Computed values

compound & symmetry & theory & result \\
\hline
Al$_4$Pt$_3$PdLa$_2$ & P$\bar{4}$m2 & r²SCAN & plasma frequency 4.04 eV; rms Fermi velocity 4.13 ×10⁵ m/s; resistivity times mean free path 13.5 ×10⁻¹⁶ Ω m²; lowest plasma frequency 2.35 eV; highest plasma frequency 4.67 eV; resistivity times mean free path along best axis 10.1 ×10⁻¹⁶ Ω m² \\
Al$_2$CuCr & P4/mmm & r²SCAN & plasma frequency 4.20 eV; rms Fermi velocity 5.95 ×10⁵ m/s; resistivity times mean free path 17.0 ×10⁻¹⁶ Ω m²; lowest plasma frequency 4.15 eV; highest plasma frequency 4.22 eV; resistivity times mean free path along best axis 15.6 ×10⁻¹⁶ Ω m² \\
Cu$_3$Pd$_3$Ni$_2$ & Immm & r²SCAN & plasma frequency 4.99 eV; rms Fermi velocity 4.14 ×10⁵ m/s; resistivity times mean free path 11.0 ×10⁻¹⁶ Ω m²; lowest plasma frequency 4.64 eV; highest plasma frequency 5.57 eV; resistivity times mean free path along best axis 9.36 ×10⁻¹⁶ Ω m² \\
Ru$_5$VTi$_6$ & Immm & r²SCAN & plasma frequency 3.21 eV; rms Fermi velocity 3.76 ×10⁵ m/s; resistivity times mean free path 21.0 ×10⁻¹⁶ Ω m²; lowest plasma frequency 3.02 eV; highest plasma frequency 3.49 eV; resistivity times mean free path along best axis 17.5 ×10⁻¹⁶ Ω m² \\
RuRhZnSi & F-43m & r²SCAN & plasma frequency 6.37 eV; rms Fermi velocity 9.04 ×10⁵ m/s; resistivity times mean free path 11.0 ×10⁻¹⁶ Ω m² \\
Zn$_4$Cu$_2$Hf$_3$ & C2/m & r²SCAN & plasma frequency 4.52 eV; rms Fermi velocity 4.09 ×10⁵ m/s; resistivity times mean free path 10.6 ×10⁻¹⁶ Ω m²; lowest plasma frequency 3.79 eV; highest plasma frequency 5.54 eV; resistivity times mean free path along best axis 7.26 ×10⁻¹⁶ Ω m² \\
Sm$_3$InN & #221 & r²SCAN & plasma frequency 3.23 eV; rms Fermi velocity 5.18 ×10⁵ m/s; resistivity times mean free path 24.4 ×10⁻¹⁶ Ω m² \\
Ga$_2$PtMg$_2$ & C2/m & r²SCAN & plasma frequency 5.79 eV; rms Fermi velocity 8.50 ×10⁵ m/s; resistivity times mean free path 13.2 ×10⁻¹⁶ Ω m²; lowest plasma frequency 4.40 eV; highest plasma frequency 6.70 eV; resistivity times mean free path along best axis 10.1 ×10⁻¹⁶ Ω m² \\
CrMn$_4$S$_8$ & R$\bar{3}$m & r²SCAN & plasma frequency 2.14 eV; rms Fermi velocity 3.23 ×10⁵ m/s; resistivity times mean free path 35.7 ×10⁻¹⁶ Ω m²; lowest plasma frequency 2.04 eV; highest plasma frequency 2.19 eV; resistivity times mean free path along best axis 34.5 ×10⁻¹⁶ Ω m² \\
Ir$_3$Y$_2$Ge & R$\bar{3}$m & r²SCAN & plasma frequency 4.42 eV; rms Fermi velocity 4.75 ×10⁵ m/s; resistivity times mean free path 12.7 ×10⁻¹⁶ Ω m²; lowest plasma frequency 3.72 eV; highest plasma frequency 5.56 eV; resistivity times mean free path along best axis 8.33 ×10⁻¹⁶ Ω m² \\
HfCo4Sn & F-43m & r²SCAN & plasma frequency 2.13 eV; rms Fermi velocity 1.49 ×10⁵ m/s; resistivity times mean free path 18.3 ×10⁻¹⁶ Ω m²; spin polarisation of current -50 % \\
Zn$_9$Cu$_2$Zr$_3$ & Immm & r²SCAN & plasma frequency 3.32 eV; rms Fermi velocity 4.04 ×10⁵ m/s; resistivity times mean free path 19.7 ×10⁻¹⁶ Ω m²; lowest plasma frequency 2.62 eV; highest plasma frequency 3.91 eV; resistivity times mean free path along best axis 14.6 ×10⁻¹⁶ Ω m² \\
Hf$_8$C$_4$ON$_3$ & R$\bar{3}$m & r²SCAN & plasma frequency 5.30 eV; rms Fermi velocity 7.59 ×10⁵ m/s; resistivity times mean free path 14.1 ×10⁻¹⁶ Ω m²; lowest plasma frequency 4.75 eV; highest plasma frequency 5.55 eV; resistivity times mean free path along best axis 12.8 ×10⁻¹⁶ Ω m² \\
Zn$_4$MgCa$_2$Ba & R$\bar{3}$m & r²SCAN & plasma frequency 2.60 eV; rms Fermi velocity 2.79 ×10⁵ m/s; resistivity times mean free path 24.0 ×10⁻¹⁶ Ω m²; lowest plasma frequency 2.52 eV; highest plasma frequency 2.75 eV; resistivity times mean free path along best axis 22.1 ×10⁻¹⁶ Ω m² \\
Y3CoNi & C2/m & r²SCAN & plasma frequency 1.82 eV; rms Fermi velocity 1.93 ×10⁵ m/s; resistivity times mean free path 32.0 ×10⁻¹⁶ Ω m²; lowest plasma frequency 1.19 eV; highest plasma frequency 2.32 eV; resistivity times mean free path along best axis 20.1 ×10⁻¹⁶ Ω m² \\
AlCuSrSi$_2$ & I$\bar{4}$m2 & r²SCAN & plasma frequency 3.41 eV; rms Fermi velocity 6.89 ×10⁵ m/s; resistivity times mean free path 30.8 ×10⁻¹⁶ Ω m²; lowest plasma frequency 2.89 eV; highest plasma frequency 3.64 eV; resistivity times mean free path along best axis 28.3 ×10⁻¹⁶ Ω m² \\
Ca4ScMg5 & P4/mmm & r²SCAN & plasma frequency 4.52 eV; rms Fermi velocity 5.53 ×10⁵ m/s; resistivity times mean free path 14.2 ×10⁻¹⁶ Ω m²; lowest plasma frequency 4.17 eV; highest plasma frequency 4.68 eV; resistivity times mean free path along best axis 13.5 ×10⁻¹⁶ Ω m² \\
CrTaB$_3$ & Cmcm & r²SCAN & plasma frequency 2.82 eV; rms Fermi velocity 2.67 ×10⁵ m/s; resistivity times mean free path 18.9 ×10⁻¹⁶ Ω m²; lowest plasma frequency 2.72 eV; highest plasma frequency 2.97 eV; resistivity times mean free path along best axis 17.3 ×10⁻¹⁶ Ω m² \\
GaNi$_6$La$_{12}$ & Im$\bar{3}$ & r²SCAN & plasma frequency 2.10 eV; rms Fermi velocity 2.21 ×10⁵ m/s; resistivity times mean free path 26.9 ×10⁻¹⁶ Ω m² \\
NiFeYGe$_2$ & I$\bar{4}$m2 & r²SCAN & plasma frequency 2.50 eV; rms Fermi velocity 2.56 ×10⁵ m/s; resistivity times mean free path 20.8 ×10⁻¹⁶ Ω m²; lowest plasma frequency 2.28 eV; highest plasma frequency 2.60 eV; resistivity times mean free path along best axis 19.0 ×10⁻¹⁶ Ω m² \\
Pt$_2$IrLa$_6$N & P2$_1$/c & r²SCAN & plasma frequency 1.60 eV; rms Fermi velocity 1.81 ×10⁵ m/s; resistivity times mean free path 38.2 ×10⁻¹⁶ Ω m²; lowest plasma frequency 1.45 eV; highest plasma frequency 1.79 eV; resistivity times mean free path along best axis 31.4 ×10⁻¹⁶ Ω m² \\
Pt$_3$VLa$_2$Ge$_4$ & P$\bar{4}$m2 & r²SCAN & plasma frequency 2.04 eV; rms Fermi velocity 3.60 ×10⁵ m/s; resistivity times mean free path 48.7 ×10⁻¹⁶ Ω m²; lowest plasma frequency 0.93 eV; highest plasma frequency 2.40 eV; resistivity times mean free path along best axis 35.8 ×10⁻¹⁶ Ω m² \\
ZrSc$_2$Ba$_3$O$_9$ & P$\bar{3}$m1 & r²SCAN & plasma frequency 1.75 eV; rms Fermi velocity 1.88 ×10⁵ m/s; resistivity times mean free path 32.3 ×10⁻¹⁶ Ω m²; lowest plasma frequency 1.36 eV; highest plasma frequency 1.91 eV; resistivity times mean free path along best axis 27.7 ×10⁻¹⁶ Ω m² \\
Al$_2$Au$_{10}$Ba & Fmmm & r²SCAN & plasma frequency 4.25 eV; rms Fermi velocity 7.61 ×10⁵ m/s; resistivity times mean free path 22.1 ×10⁻¹⁶ Ω m²; lowest plasma frequency 3.85 eV; highest plasma frequency 4.49 eV; resistivity times mean free path along best axis 19.1 ×10⁻¹⁶ Ω m² \\